{"formula": "amorphous HfO2 with 6.7 OH per nm²", "case": "methoxo(methyl)bis(methylcyclopentadienyl)hafnium adsorbed on a full inhibitor layer of (dimethylamino)trimethylsilane (bound by SiMe3(NMe2) + H* → SiC3H9* + C2H7N; 2.5 per nm²), 1.19 nm² cell, gas at 10 Pa", "xc": "transition-state theory on rev-vdW-DF2//r2SCAN+rVV10", "remark": "not checked against measurements; one patch of a glass that a learned potential made; with estimated vibrations", "log10 θ_eq of the intact molecule at 250 °C, neglecting reactions": -9.3}
{"formula": "near-interface dangling-bond defect on a Si atom bonded to three other Si atoms, in ZrO₂/SiO₂ on (001) silicon", "case": "0.6 Å into the silicon from its upper (001) interface with SiO₂ (interface 1)", "xc": "hybrid DFT (HSE06)", "remark": "one site in one model; shallow levels aren't counted", "stable charge state q for E_F = E_V (Si) [e]": 0.00, "thermodynamically stable charge state for E_F at the Si CBM [e]": -1}
{"formula": "polar orthorhombic (Pca21) HfO2 with Nd on 12.5% of the cation sites and compensating vacancies on 3.12% of the O sites", "case": "stress-free, one quasi-random Hf28Nd4O62 cell, uniform polarization reversal through the tetragonal structure", "xc": "HSE06 on r2SCAN+rVV10 geometries", "remark": "not checked against measurements; the polar phase is strongly distorted; the tetragonal structure is distorted; the reversed state isn't stable", "barrier to the t-phase [meV per formula unit]": 19.7}
{"formula": "amorphous TiO₂ with 4.1 OH per 100 Å² of surface", "case": "reaction O-H* + Ru(tmm)(CO)3 → O-Ru(CO)3(tmm·H)* (Ru(tmm)(CO)3 = tricarbonyl(trimethylenemethane)ruthenium) at a full inhibitor layer of pyridine (bound by pyridine + H* → C5H6N*; 1.4 per nm²), 1.46 nm² periodic slab model", "xc": "ωB97M-V//r2SCAN+rVV10", "remark": "not checked against measurements; one patch of a glass that a learned potential made; the reference layer relaxed to a lower form", "energy change of reaction from isolated reactants to adsorbed products [eV]": -0.57}
{"formula": "near-interfacial V_O in an amorphous HfO₂/In₂O₃ bilayer, both layers amorphous", "case": "5.4 Å from interface 1 on the amorphous HfO₂ side", "xc": "TASK", "remark": "one site in one model; shallow levels aren't counted; a nearby site is lower; a lower state of another sort isn't counted; a lower structure may be missing", "stable charge q between the valence and conduction band edges of a-In₂O₃ [e]": 2}
{"formula": "gas-phase ligand exchange between MoF₆ and SiH₂Cl₂ to form MoClF₅ and SiH₂ClF", "xc": "ωB97M-V//ωB97X-D3(BJ)", "remark": "not checked against measurements", "ΔH_rxn at 298 K [kJ/mol]": -10.0, "ΔG_r at 1 bar and 100 °C [kJ/mol]": -17.0, "ΔG_r at 1 bar and 200 °C [kJ/mol]": -18.8, "ΔG_r at 1 bar and 300 °C [kJ/mol]": -20.6, "ΔG_r at 1 bar and 400 °C [kJ/mol]": -22.3}
{"formula": "surface reaction SiN(CH₃)₂(ads) + H(ads) → HN(CH₃)₂(ads) + Si(ads) on Si-terminated IrSi(011) (lattice parameters b < a < c)", "xc": "harmonic transition-state theory on RPBE//rev-vdW-DF2", "log10 of the forward rate constant in s⁻¹ at 200 °C, per site at unit coverages": 4.4, "log10 of the forward rate constant in s⁻¹ at 300 °C, per site at unit coverages": 6.0, "log10 of the forward rate constant in s⁻¹ at 400 °C, per site at unit coverages": 7.1, "log10 of the reverse rate constant in s⁻¹ at 300 °C, per site at unit coverages": 3.5}
{"formula": "amorphous InGaZnO4 of low density (4.75 g/cm³)", "case": "Ga atom (neighbours O at 1.81, 1.85 and 1.87 Å; H at 1.60 Å; nearest metal Zn at 2.84 Å; 1.6 Å from the defect) at an O vacancy holding one H (charge -1; as H on metal; the missing O was bonded to 2 In and 1 Ga; nearest metals Ga at 1.8 Å, In at 2.2 Å, Zn at 2.7 Å, Ga at 3.0 Å and In at 3.2 Å)", "xc": "DFT (r2SCAN)", "remark": "not checked against measurements; a learned potential made the glass; it may ionize in a larger cell; metals trap two of the electrons, and in HSE06 such forms are almost never as stable as charge +1; without the cell's charged background, about 0.2 eV higher per unit of positive charge; with the core hole its sign may differ", "initial-state chemical shift of the Ga 1s binding energy from its mean in the defect-free film [eV]": 0.21, "initial-state Ga 1s core-level shift (CLS) from the same atom's binding energy in the pristine structure [eV]": 0.24}
{"formula": "reaction Ni(CH3CH(CH3)NC(CH2)NCH(CH3)CH3)(iPr-amd)* → Ni(iPr-amd)* + CH3CH(CH3)NC(CH2)NCH(CH3)CH3* on Si-terminated NiSi2(111)", "case": "iPr-amd: N,N'-diisopropylacetamidinate", "xc": "harmonic transition-state theory on optB88-vdW//rev-vdW-DF2", "remark": "the same calculation in rev-vdW-DF2 missed its lab check on barriers; close to its periodic image, so may depend on the cell's size", "log10 of the forward rate constant in s⁻¹ at 200 °C": 11.0, "log10 of the forward rate constant in s⁻¹ at 300 °C": 11.3, "log10 of the forward rate constant in s⁻¹ at 400 °C": 11.5, "log10 of the reverse rate constant in s⁻¹ at 300 °C, per site at unit coverages": -0.3}
{"formula": "amorphous Al2O3 with 7.2 F per nm²", "case": "reaction SiMe3(NMe2) → SiMe3* + NMe2* (SiMe3(NMe2) = (dimethylamino)trimethylsilane), 1.11 nm² cell, gas at 10 Pa", "xc": "transition-state theory on optB88-vdW//r2SCAN+rVV10", "remark": "r2SCAN+rVV10 missed its lab check on sticking probabilities; one patch of a glass that a learned potential made; the slab has a lower form; with estimated vibrations", "decadic logarithm of the rate coefficient in s⁻¹ for reaction out of the adsorbed state at 250 °C": -7.3}
{"formula": "amorphous In-Ga-Zn-O (In:Ga:Zn = 1:4:1)", "case": "O atom (bonded to 3 Ga and 1 Zn; 2.79 Å from the defect) at an O vacancy (charge 0; the missing O was bonded to 1 In and 2 Ga; nearest metals In at 1.1 Å, Ga at 1.5 Å, Ga at 3.2 Å, Ga at 3.3 Å and Ga at 3.4 Å)", "xc": "DFT (r2SCAN)", "remark": "such values missed their lab check; a learned potential made the glass; includes a lasting rearrangement of the glass", "C_Q (e²qQ/h) of ¹⁷O [MHz]": 3.23, "EFG asymmetry parameter η": 0.80}
{"formula": "amorphous In-Ga-Zn-O (In:Ga:Zn = 1:3:2)", "case": "In atom (bonded to 4 O; to 6 O without the defect; 3.24 Å from the defect) at interstitial H (charge -1; as a hydroxyl; nearest metals Zn at 2.3 Å, Ga at 2.4 Å, Ga at 2.4 Å, In at 2.8 Å and In at 3.2 Å)", "xc": "DFT (r2SCAN)", "remark": "not checked against measurements; a learned potential made the glass; metals trap two of the electrons, and in HSE06 such forms are almost never as stable as charge +1; includes a lasting rearrangement of the glass; without the cell's charged background, about 0.2 eV higher per unit of positive charge; with the core hole its sign may differ", "initial-state chemical shift of the In 1s binding energy from its mean in the defect-free film [eV]": 0.81, "initial-state In 1s core-level shift (CLS) from the same atom's binding energy in the pristine structure [eV]": 1.12}